DFT results

monoclinic ZrO2 [P21/c], Tc on Zr's site, charge -3, spin 1, about C1 symmetry, nucleus: Zr with 7 O at 2.05 to 2.29 Å, 3.19 Å from the atom with the most spin
functional: PBEsol on HSE06 geometries
remark: hardly checked against measurements for such a metal; this charge is never the stable one; the ground state is unsure; the isotropic part lacks core polarization
⁹¹Zr dipolar hyperfine term T (A∥ = a_iso + 2T): 0.39 MHz

ordered Hf₀.₅Zr₀.₅O₂ [Pc], point defect Ag_Hf, polar orthorhombic phase, Hf and Zr in alternate (001) planes, charge +1, spin 1, about C1 symmetry, nucleus: Zr with 7 O at 2.02 to 2.26 Å, 4.37 Å from the atom with the most spin
functional: PBEsol on HSE06 geometries
remark: hardly checked against measurements for such a metal; a lower, rearranged state exists; the isotropic part lacks core polarization
⁹¹Zr dipolar hyperfine term T (A∥ = a_iso + 2T): -0.49 MHz